{"formula": "Ba1 Cl8 H2 Sn1", "sg": "P-1", "xc": "r²SCAN+rVV10 shifted to the HSE06 gap", "refractive index at long wavelengths": 1.75, "electronic permittivity": 3.06, "refractive index at 589 nm": 1.78, "birefringence at long wavelengths": 0.107, "birefringence at 589 nm": 0.112, "Abbe number": 32}
{"formula": "As4 Ca3 Pd2 Rh2", "sg": "P-3m1", "xc": "r²SCAN", "mean Bader charge (Ca) [e]": 1.45, "mean Bader charge (Rh) [e]": -0.27, "mean Bader charge (Pd) [e]": -0.69, "mean Bader charge (As) [e]": -0.60}
{"formula": "Rb2Tl2HgBr6", "sg": "C2/m", "xc": "r²SCAN+rVV10", "mean Bader basin volume (Rb) [Å³]": 28.6, "mean Bader basin volume (Tl) [Å³]": 33.5, "mean Bader basin volume (Hg) [Å³]": 21.6, "mean Bader basin volume (Br) [Å³]": 39.8}
{"formula": "Hf1 Pt6 Zn1", "sg": "P4/mmm", "xc": "r²SCAN", "interband ε2 (0.5 eV)": 17, "interband ε2 (0.75 eV)": 29, "interband ε2 (1 eV)": 33, "interband ε2 (1.25 eV)": 38, "interband ε2 (1.5 eV)": 28, "interband ε2 (2 eV)": 29}
{"formula": "As2 Cs2 Zr1", "sg": "Ibam", "xc": "r²SCAN+rVV10", "mean Bader charge (Cs) [e]": 0.74, "mean Bader charge (Zr) [e]": 1.70, "mean Bader charge (As) [e]": -1.59}
{"formula": "N1 Si1 V3", "sg": "Cmcm", "xc": "r²SCAN", "volume [Å³/atom]": 11}
{"formula": "Br6 Ge1 Na2 Sn1", "sg": "R3", "xc": "r²SCAN+rVV10", "field gradient Vzz (Sn) [×10²¹ V/m²]": -7.07, "field gradient's asymmetry (Sn)": 0.00, "field gradient Vzz (Ge) [×10²¹ V/m²]": -3.84, "field gradient's asymmetry (Ge)": 0.00, "quadrupole coupling size (Ge) [MHz]": 18.2, "highest NQR line (Ge) [MHz]": 3.03}
{"formula": "Ag1 Mg1 Pd1 Pt1", "sg": "Pmmm", "xc": "r²SCAN", "volume [Å³/atom]": 16}
{"formula": "Cr1 F6 Mg1", "sg": "R-3", "xc": "r²SCAN+U", "electron effective mass [m_e]": 8.50}
{"formula": "Bi1 Fe2 Ga1 O6", "sg": "C2/c", "xc": "r²SCAN+U", "magnetic moment [μB/atom]": 0.0}
{"formula": "Ag1 Ca1 Cl5 Hg1", "sg": "C2/c", "xc": "r²SCAN+rVV10", "formation energy [eV/atom]": -1.4}
{"formula": "Cs2LiAu3F12", "sg": "R-3", "xc": "r²SCAN", "electron density of states mass [m_e]": 21, "effective density of conduction states at 300 K [per cm³]": 2.3e+21, "distance to the next conduction band [eV]": 0.00, "hole mass [m_e]": 4.6, "hole density of states mass [m_e]": 11, "effective density of valence states at 300 K [per cm³]": 8.6e+20}